LDA+U predicts that tetragonal perovskite PbVO₃ (ISPIN = 1) (remark: doubtful) has an energy relative to the ferromagnetic start of 592.8 meV per V atom. DFT-PBE gives Ga₆NP₅ in C222 ((001) plane strained biaxially by +2.4%) an electron effective mass of 0.08 m_e. revPBE predicts that FeZnB₈ in C2/m has a density of states within about 0.2 eV of the Fermi level of 0.250 states/eV per atom. bond-order (force field) gives ZnCd₃Te₄ in P-43m (remark: without LO-TO splitting) a highest zone-center phonon of 220 cm-1. DFT-r2SCAN gives half-Heusler LuPtBi in F-43m a density of states within about 0.2 eV of the Fermi level of 0.049 states/eV per atom. DFT-PBE gives LuSc₃Mn₄Si₄ in Pm a lattice constant a of 6.659 Å, a lattice constant b of 3.860 Å, a lattice constant c of 7.596 Å and a β of the conventional cell of 90.40 °. DFT (LDA) predicts that MoCrTe₆ in Fm-3m has a density of states within about 0.2 eV of the Fermi level of 1.377 states/eV per atom, a spin polarisation near the Fermi level of 25.07 % and a largest spin moment on one atom of 2.501 μB. DFT-PBEsol predicts that GeC in P3m1 ((0001) plane strained biaxially by -1.5%) has a hole mass (harmonic mean over directions) of 0.464 m_e, an energy relative to the unstrained cell of 8.471 meV/atom and a mean in-plane stress, positive in tension of -7.847 GPa.